Calculated properties

Measurements on MnB4 (monoclinic) find a density of 4.45 g/cm³ (theoretical density). LDA gives monoclinic MnB₄ (manganese tetraboride) (space group P2₁/c) a mass density of 4.72 g/cm³, an energy relative to the most stable decomposition products of -91 meV atom⁻¹ and a DOS at E_F of 0.03 per eV per atom.
r2SCAN predicts that rhombohedral MgSc₄B₄ON₂ (space group R3m) has a mass density of 3.71 g/cm³, an energy relative to the most stable decomposition products of 92 meV atom⁻¹, a cohesive energy of 6.16 eV per atom and a DOS at E_F of 0.21 per eV per atom.
r2SCAN predicts that Tl5Fe8Te10 (space group I4/m) has a mass density of 7.12 g/cm³, an energy relative to the most stable decomposition products of 7 meV atom⁻¹, a cohesive energy of 3.26 eV per atom and a DOS at E_F of 0.30 per eV per atom.
r2SCAN predicts that rhombohedral WFe₆O₁₂ (space group R3̄) has a mass density of 6.09 g/cm³, an energy relative to the most stable decomposition products of 75 meV atom⁻¹ and a cohesive energy of 5.42 eV per atom.
r²SCAN+rVV10 gives orthorhombic ordered InSb₀.₇₅P₀.₂₅ (space group Pmm2) a mass density of 5.52 g/cm³, an energy relative to the most stable decomposition products of 25 meV atom⁻¹, a cohesive energy of 3.03 eV per atom and a DOS at E_F of 0.00 per eV per atom.
rev-vdW-DF2 gives orthorhombic CaLi₂B₃ (space group Cmcm) a mass density of 1.87 g/cm³, an energy relative to the most stable decomposition products of 114 meV atom⁻¹ and a DOS at E_F of 0.19 per eV per atom.
r²SCAN+rVV10 predicts that Ba6SrBi3F8 (space group P4/mmm) has a mass density of 6.09 g/cm³, an energy relative to the most stable decomposition products of 9 meV atom⁻¹ and a cohesive energy of 4.85 eV per atom.
r²SCAN+U+rVV10 gives triclinic FeSb₂O₄F₁₁ (space group P1) a mass density of 3.85 g/cm³ and an energy relative to the most stable decomposition products of 94 meV atom⁻¹.
r²SCAN+U predicts that tetragonal WTiO₅ (space group I4̄) has a mass density of 5.80 g/cm³ and an energy relative to the most stable decomposition products of 57 meV atom⁻¹.
r2SCAN predicts that Ga3Ge3RuSi2AsO8 (space group R3) has a mass density of 5.13 g/cm³, an energy relative to the most stable decomposition products of 366 meV atom⁻¹ and a cohesive energy of 4.90 eV per atom.
r2SCAN predicts that hexagonal TaTi₃S₄ (space group P6̄m2) has a mass density of 6.29 g/cm³, an energy relative to the most stable decomposition products of 38 meV atom⁻¹, a cohesive energy of 5.70 eV per atom and a DOS at E_F of 0.48 per eV per atom.
r²SCAN+rVV10 gives monoclinic Be₂MgS₃ (space group Cc) a mass density of 2.29 g/cm³, an energy relative to the most stable decomposition products of 74 meV atom⁻¹ and a cohesive energy of 4.45 eV per atom.